clean Ru(0001), reaction Ti(NMe2)4 → Ti(NMe2)3* + NMe2* (Ti(NMe2)4 = tetrakis(dimethylamido)titanium) at a full inhibitor layer of bis(dimethylamino)dimethylsilane (bound by SiMe2(NMe2)2 → SiC6H17N2* + ½ H2; 1.9 per nm²), less one molecule per cell,, supercell area 1.57 nm², p_gas = 10 Pa
functional: transition-state theory on r2SCAN+rVV10
remark: not checked against measurements; from a constrained structure, not a true saddle; the inhibitors move aside, over an unknown barrier; the product can fall back, so it assumes a further step that takes 1 s; the top may be a constrained point on the way into the layer; with estimated vibrations
log10(r_net / s⁻¹) per site at 150 °C, competing reactions neglected: -0.8
log10(r_net / s⁻¹) per site at 250 °C, competing reactions neglected: -2.7
log10(r_net / s⁻¹) per site at 350 °C, competing reactions neglected: -5.4

Ga-doped polar orthorhombic Hf0.5Zr0.5O2 (Pca2₁) with Ga on 6.25% of cation sites and charge-compensating vacancies on 1.56% of O sites, lattice-matched to the polar phase's (001) plane under -1% biaxial strain, own minimum-energy orientation, cation disorder from a single Hf15Zr15Ga2O63 SQS
functional: r2SCAN+rVV10
mean Bader net atomic charge on gallium: 2.01 e
mean Bader net atomic charge on hafnium: 2.73 e
mean Bader net atomic charge on zirconium: 2.68 e
mean Bader net atomic charge on oxygen: -1.35 e

c-Si, Fe(i)–B(Si) complex, charge 0, C3v symmetry, local vibrational mode: the 2nd highest of 2 found about its light atoms, 2-fold degenerate
functional: PBEsol at r2SCAN's lattice
remark: further local modes may be missing
harmonic vibrational frequency (64-site supercell, single k-point): 558 cm^-1

beta-Si3N4 in P63/m, P on N's site, on the 6h site with 3 Si neighbours at a mean 1.74 Å
functional: r2SCAN with HSE06 band edges
remark: such peaks were too low in GaN
photoluminescence peak energy for radiative recombination of a conduction-band electron with the defect in charge state +1: 3.56 eV

BH3 on bare NiSi(010), Miller indices referred to the Pnma cell with b as the short axis, molecularly adsorbed at 0.89 per nm²
functional: vdW-DF2
remark: the thin slab distorts; the surface is metastable, as it has a lower form
shortest bond from adsorbate B to surface Si: 2.10 Å

monoclinic (P21/c) Hf0.5Zr0.5O2 with Mg on 6.25% of the cation sites and compensating vacancies on 3.12% of the O sites, stress-free, one quasi-random Hf15Zr15Mg2O62 cell
functional: DFT (PBEsol)
mean static dielectric constant at fixed strain: 18.5
smallest principal value of εr^S (static): 16.0
second-largest principal static permittivity at constant strain: 19.3
largest principal static dielectric constant at fixed strain: 20.3

β-phase ZrF4(100) with a single added ZrF4 unit, reaction Zr* + 4 F* + 3 Al(CH3)3(g) → ZrF(CH3)3(g) + 3 AlF(CH3)2(g) at the added Zr atom (originally bonded to 6 F), A = 1.54 nm² per surface cell
functional: rev-vdW-DF2//r2SCAN+rVV10
remark: r2SCAN+rVV10 missed its lab check on which materials etch
energy change of the overall reaction per etched atom: 2.32 eV

H at the Σ19 (116)[1-10] symmetric tilt grain boundary in bcc Mo, one solute atom per 0.61 nm²
functional: DFT (PBEsol)
remark: only its sign in r2SCAN was checked against measurements
change in ideal work of separation per segregant atom, Rice-Wang thermodynamic model, segregant at its most favourable site on either fracture surface (negative if embrittling): -0.27 eV

an adlayer of Me-amd on Al/Co-terminated CoAl(110), 1.6 nm² cell, Me-amd: N,N'-dimethylacetamidinate
functional: rev-vdW-DF2
remark: at best metastable in rev-vdW-DF2; a forced packing, past saturation; the program warned about an electronic state
φ (coverage 5.0 nm⁻²): 2.87 eV
mean atoms-in-molecules (Bader) net charge per adsorbate at 5.0 per square nanometre: -0.82 e

disordered RuO2 layer on Ru(0001), with 3.8 OH per nm² (a model of ruthenium's native oxide), reaction Ru(tmm)(CO)3 → C7H5O3Ru* + H* (by C-H scission; Ru(tmm)(CO)3 = tricarbonyl(trimethylenemethane)ruthenium), 1.57 nm² cell, gas at 10 Pa
functional: transition-state theory on rev-vdW-DF2//r2SCAN+rVV10
remark: this method missed its lab check on sticking probabilities; a by-product's leaving isn't counted; includes a change of the surface's moments; its electronic state is in doubt; one patch of a glass that a learned potential made; the adsorbed molecule has a nearly broken bond; the product can fall back, so it assumes a further step that takes 1 s; with estimated vibrations
log10(r_net / s⁻¹) per site at 150 °C, competing reactions neglected: -16.5
log10(r_net / s⁻¹) per site at 250 °C, competing reactions neglected: -16.1
log10(r_net / s⁻¹) per site at 350 °C, competing reactions neglected: -15.7
log10(r_net / s⁻¹) per site at 450 °C, competing reactions neglected: -15.5

gas-phase protolysis CoCp2 + N2H4 → Co(NH2NH)Cp + CpH
functional: PW6B95-D3(BJ)//ωB97X-D3(BJ)
remark: the same calculation in ωB97M-V missed its lab check on activation energies
enthalpy barrier at 298 K with respect to the free reactants on the doublet potential energy surface: 127.1 kJ/mol

gaseous In(CH2Ph)Cl2, name: (benzyl)dichloroindium
functional: ωB97M-V without VV10//ωB97X-D3(BJ)
dipole moment: 3.63 D

amorphous indium-zinc oxide (5:1 In:Zn), O atom (bonded to 3 In and 1 Zn at 2.10 to 2.21 Å), sample 2, generated by quenching, no defect introduced
functional: HSE06 on r2SCAN geometries
remark: such values missed their lab check; a learned potential made the glass
¹⁷O QCC (C_Q): -1.17 MHz

the gas-phase reaction SnCp2 → SnCp + Cp
functional: PBE0-D3(BJ)
smallest Sn-C interatomic distance to the leaving ligand in the reactant: 2.527 Å
upper end of the range of Sn–C distances to the leaving ligand in the optimized reactant structure: 2.865 Å
Σ(Wiberg-Mayer bond orders) to the leaving ligand: 0.97
Bader charge of the leaving ligand in the reactant: -0.51 e
non-ZPE-corrected dissociation energy to fragments in their unrelaxed geometries: 311 kJ/mol

4H-SiC, N(C)–F(C) complex, 4H polytype, charge -1, spin 1/2, on the hexagonal site of C and the quasi-cubic site of C, about C1 symmetry, nucleus: N with 3 Si at 1.73 to 1.80 Å, part of the defect, 3.96 Å from the atom with the most spin
functional: HSE06 hybrid DFT
¹⁴N principal hyperfine coupling constant (smallest in magnitude): -0.08 MHz
intermediate-magnitude principal value of the ¹⁴N hyperfine tensor: -0.09 MHz
¹⁴N HFC tensor principal value of greatest magnitude: 0.20 MHz
core contribution to A_iso(¹⁴N): -0.03 MHz

P-4m2 phase of Si3Ge with indium substituted for 2.08% of its germanium atoms (2.5×10²⁰ dopants per cm³), ordered alloy, periodically repeated neutral dopants, lattice constants fixed at the undoped r2SCAN values, no SOC
functional: TASK on r2SCAN geometries
remark: the same calculation in HSE06 missed its lab check
calculated ΔEg on doping (host-like band edges): -0.084 eV